Simulation summary

When Cl in the asymmetric (10 -6 -4 1)/(8 -6 -2 -9) boundary of a 70°-misoriented hcp Ru bicrystal (lowest arrangement found, 1.99 solute atoms per nm²) is calculated with PBEsol (remark: not checked against measurements; the solute changed the boundary's structure), the segregation energy from its most stable site in bulk Ru (negative if bound) (mean per solute atom) is -3.25 eV.